formula  space group  functional  K0 [GPa]
tetragonal Hf₂Sn₂SeS  P4mm  PET-OMAD-S (machine-learned potential)  113
monoclinic Sr₃Ca₃GeO₈  C2/m  SevenNet-0+D3(BJ) (machine-learned potential)  98